Crystal & Symmetry & System & Functional & Remark & Result & measured \\
\hline
ordered Mg$_{0.5}$Cd$_{0.5}$ClBr & Cm, No. 8 & 2D sheet, 1L & PBEsol+D3(BJ) & doubtful & ionisation energy 7.40 eV & - \\
InSb$_{3}$Se$_{4}$Te$_{2}$ & - & 2D sheet & GGA-PBE & doubtful & E$_{vac}$ − E$_{CBM}$ 4.77 eV & - \\
CeRuPO & P4/nmm & (100) surface, 7.9 Å film & GGA-PBEsol & - & net spin moment 0.11 μB/atom & - \\
ordered InAs$_{0.4}$Sb$_{0.6}$ & I$\bar{4}$m2, No. 119 & - & LDA & doubtful: it includes the strain energy of another functional's geometry & ΔH$_{f}$ -0.10 eV atom⁻¹ & - \\
L12 Fe$_{3}$Ni & Pm$\bar{3}$m, No. 221 & - & WC & - & near-Fermi-level density of states (DOS, window half-width ≈ 0.2 eV) 1.372 states/eV per atom; mean carrier speed at the Fermi energy 2.561 10⁵ m/s; spin polarization ratio near the Fermi energy -5.39 %; largest local magnetic moment (spin contribution) 2.169 Bohr magnetons & - \\
RhCo (11$\bar{2}$0) & P$\bar{6}$m2, No. 187 & 3.9 Å thick & GGA-PBEsol & - & work function 4.56 eV & - \\
barium hexafluorogermanate (11$\bar{2}$0) & R$\bar{3}$m, No. 166 & 3.7 Å thick & PBE+D3 & - & surface formation energy 0.37 J/m2 & - \\
SnGeS2Se2 & Pm & - & PBE+D3(BJ) & - & average interlayer spacing 5.868 Å & - \\
indium(III) antimonide (010) & Pmmn, No. 59 & 15.2 Å thick & optB86b-vdW & - & computed band gap 0.00 eV & bulk InSb (sphalerite, F-43m): band gap 0.17 eV (300 K, direct) \\
SiGe & Imm2 & C substituting for Ge, under -1.2% of biaxial strain in the (110) plane, 1 in 16 & PBE0@PBE & - & computed largest energy gap near the Fermi level 1.497 eV; computed energy of the lowest unoccupied state relative to the highest occupied state 1.497 eV & Si0.5Ge0.5 (alloy, amorphous): optical gap 1.43 eV (film, hydrogenated a-Si,Ge:H, about 50 at.% Ge, magnetron sputtered, Tauc plot) \\
TiVSi$_{2}$ & Pmm2, No. 25 & - & GGA-PBEsol & - & cell length a 2.795 Å; unit-cell parameter b 4.039 Å; c-axis lattice parameter 4.840 Å; density ρ 4.710 g/cm³; average nearest-neighbour interatomic distance 2.572 Å; mean interatomic distance between silicon and its 12 nearest neighbouring atoms 2.690 Å & - \\
CaMnFeAs$_{2}$ (100) & I$\bar{4}$m2, No. 119 & 5.7 Å thick & GGA-PBEsol & - & average nearest-neighbour interatomic distance 2.466 Å; vertical distance between the film's topmost and bottommost nuclei 4.140 Å; min. internuclear distance 2.295 Å & - \\